{"formula": "Ba2LaSbO6", "sg": "R-3, rhombohedral", "case": "-1% biaxial strain in the (0001) plane", "xc": "PET-OMat-S (machine-learned potential)", "total energy per atom referenced to zero strain [meV per atom]": 1.909, "average in-plane normal stress (+ tensile, − compressive) [GPa]": -1.855}
{"formula": "infinite-layer SrCuO2", "sg": "P4/mmm, tetragonal", "case": "+1.5% uniaxial strain along [001]", "xc": "CHGNet 0.3.0 (machine-learned potential)", "total energy per atom referenced to zero strain [meV per atom]": 1.135, "stress along the uniaxial loading direction (positive for tension) [GPa]": 1.816}
{"formula": "MgCd3S2Se2", "sg": "R3m, rhombohedral", "case": "+1% biaxial strain in the (0001) plane", "xc": "PET-MAD-S 1.6 (machine-learned potential)", "total energy per atom referenced to zero strain [meV per atom]": 1.620, "average in-plane normal stress (+ tensile, − compressive) [GPa]": 1.237}
{"formula": "Sn2SiGe2", "sg": "R3m, rhombohedral", "case": "+2.4% biaxial strain in the (0001) plane", "xc": "SevenNet-0 (machine-learned potential)", "total energy per atom referenced to zero strain [meV per atom]": 5.892, "average in-plane normal stress (+ tensile, − compressive) [GPa]": 1.468}
{"formula": "fluorite-type AuIn2", "case": "+0.75% uniaxial strain along [111]", "xc": "PET-MAD-S 1.6 (machine-learned potential)", "total energy per atom referenced to zero strain [meV per atom]": 0.147, "stress along the uniaxial loading direction (positive for tension) [GPa]": 0.304}
{"formula": "NiAgGa4", "sg": "P4/mmm, tetragonal", "case": "-3% uniaxial strain along [001]", "xc": "PET-OMat-S (machine-learned potential)", "total energy per atom referenced to zero strain [meV per atom]": 2.273, "stress along the uniaxial loading direction (positive for tension) [GPa]": -1.398}
{"formula": "Ca2PbCl6", "sg": "P-31m, trigonal", "case": "+0.75% biaxial strain in the (0001) plane", "xc": "rev-vdW-DF2", "total energy per atom referenced to zero strain [meV per atom]": 0.403, "average in-plane normal stress (+ tensile, − compressive) [GPa]": 0.360}
{"formula": "Nb5Ag", "sg": "Cmmm", "case": "-1.6% uniaxial strain along [001]", "xc": "SevenNet-l3i5 (machine-learned potential)", "total energy per atom referenced to zero strain [meV per atom]": 0.727, "stress along the uniaxial loading direction (positive for tension) [GPa]": -0.796}
{"formula": "Al7PSb6", "sg": "I-4m2, tetragonal", "case": "+1.5% uniaxial strain along [100], other dimensions held", "xc": "DFT-r2SCAN", "total energy per atom referenced to zero strain [meV per atom]": 2.182, "stress along the uniaxial loading direction (positive for tension) [GPa]": 1.626}
{"formula": "Sc2Ni2Ge3", "sg": "Cmcm, orthorhombic", "case": "-1% biaxial strain in the (001) plane", "xc": "PET-OMat-S (machine-learned potential)", "total energy per atom referenced to zero strain [meV per atom]": 2.068, "average in-plane normal stress (+ tensile, − compressive) [GPa]": -2.098}
{"formula": "Lu2Cr2C3", "sg": "C2/m, monoclinic", "case": "-1.6% biaxial strain in the (100) plane", "xc": "PET-MAD-S 1.6 (machine-learned potential)", "total energy per atom referenced to zero strain [meV per atom]": 4.543, "average in-plane normal stress (+ tensile, − compressive) [GPa]": -3.691}
{"formula": "In2Ga2PSb3", "sg": "P3m1, trigonal", "case": "-0.8% biaxial strain in the (0001) plane", "xc": "DFT-PBEsol", "total energy per atom referenced to zero strain [meV per atom]": 1.271, "average in-plane normal stress (+ tensile, − compressive) [GPa]": -0.824}
{"formula": "In3Al3P5Sb", "sg": "P3m1, trigonal", "case": "-1.5% biaxial strain in the (10-10) plane", "xc": "MACE-MPA-0 (machine-learned potential)", "total energy per atom referenced to zero strain [meV per atom]": 4.323, "average in-plane normal stress (+ tensile, − compressive) [GPa]": -1.886}
{"formula": "Y4Co3Zn", "sg": "Pmm2, orthorhombic", "case": "+1% biaxial strain in the (010) plane, other dimensions held", "xc": "MACE-MPA-0 (machine-learned potential)", "total energy per atom referenced to zero strain [meV per atom]": 1.805, "average in-plane normal stress (+ tensile, − compressive) [GPa]": 1.339}
{"formula": "YVO4", "sg": "I4_1/amd, tetragonal", "case": "-2% biaxial strain in the (100) plane", "xc": "DFT-HSE06", "remark": "doubtful: two programs disagree under PBEsol", "total energy per atom referenced to zero strain [meV per atom]": 12.25}
{"formula": "Hg3Zn5S5Se3", "sg": "P3m1, trigonal", "case": "-0.5% biaxial strain in the (0001) plane", "xc": "MACE-MPA-0 (machine-learned potential)", "total energy per atom referenced to zero strain [meV per atom]": 0.349, "average in-plane normal stress (+ tensile, − compressive) [GPa]": -0.471}